Computed values

Calculations on CdGeN2 (space group I-42d) with PBEsol on HSE06 bands + spin-orbit coupling (remark: doubtful) yield a hole mobility at 300 K (along c) of 33.25 cm²/(V s).
Calculations on AlBAs2 (space group P-4m2) with PBEsol on HSE06 bands + spin-orbit coupling (remark: doubtful) yield a hole mobility at 300 K (along c) of 838.3 cm²/(V s) and a hole mobility at 300 K (along the stress) of 838.3 cm²/(V s).